DFT results

La2FeAlO6 [I4/m]; hybrid DFT (HSE06) (remark: not the ground state; doubtful: two programs disagree under PBEsol); calculated band gap E_g: 3.58 eV
PdInSb [Fmmm]; vdW-DF-C09; DOS within ~0.2 eV of E_F: 0.365 states/eV per atom
In3As2 [P-3m1]; DFT (PBEsol) (remark: doubtful: the cell is unstable against strain in DFT); second-order elastic constant C11: 52.40 GPa; second-order elastic constant C12: 77.75 GPa; second-order elastic constant C13: 35.74 GPa; second-order elastic constant C33: 40.43 GPa; second-order elastic constant C44: 27.98 GPa
MgYIr2Ga2 [P-3m1], -1% biaxial strain in the (0001) plane; DFT (PBEsol); DOS within ~0.2 eV of E_F: 0.291 states/eV per atom; strain-induced change in total energy: 2.982 meV per atom; average of the two in-plane principal stresses (tension taken as positive): -2.898 GPa
Fr2RhF5 [P4/mmm], -3% biaxial strain in the (001) plane, other dimensions held; DFT (r2SCAN); frequency of the lowest Γ-point optical mode (negative values denote imaginary frequencies): 48.44 cm^-1
HfAu4Al3 [P4/mmm]; DFT (PBEsol); calculated band gap E_g: 0.00 eV
Al3As2Sb [P3m1]; r2SCAN-L; volume: 24.9 Å³/atom
YAuZn2Ga [I-4m2]; hybrid DFT (HSE06); volume: 18.9 Å³/atom
Hf3Pd2Zn [P4mm]; r2SCAN+D3(BJ); calculated band gap E_g: 0.00 eV
ordered Cs0.5Li0.5Cl [P4/nmm]; DFT (r2SCAN); ΔH_f: -2.17 eV per atom
YVOSe2 [C2/m], at 2.5 GPa; HISS (remark: doubtful); calculated band gap E_g: 0.72 eV
Y2Sc2As3S [Cmmm]; PET-OMAD-S (machine-learned potential); compression modulus: 87 GPa
ordered Ge0.125Si0.875 [I-42m], +1% biaxial strain in the (001) plane; DFT (r2SCAN); perpendicular strain ε_⊥ along the (001) normal: -0.727 %
Sr2Mn2OTe2F2 [I4/mmm], on the lattice of Sr2Mn2OSe2F2; hybrid DFT (HSE06); calculated band gap E_g: 2.04 eV
Zr2B [R3m]; DFT (PBEsol); calculated band gap E_g: 0.00 eV
Ag2InBSe4 [I-4]; mTASK; calculated band gap E_g: 1.61 eV